- CaMgAu2, thin film exposing the (10-10) face, about 9 Å thick (on the ordered crystal's own axes), with Pd for the outermost Au: vdW-DF-C09 work function 2.81 eV
- (110) tetragonal Ir3Ni surface (P4/mmm), 5.7 Å film: DFT-PBEsol work function 5.44 eV
- Ta2Pt4Ni3, (001) film, about 8 Å thick (on the ordered crystal's own axes): v2-sregTM work function 4.92 eV
- (100) monoclinic CrFe5Ni6 surface (C2/m), 18.2 Å film: DFT-PBEsol (remark: doubtful) work function 5.13 eV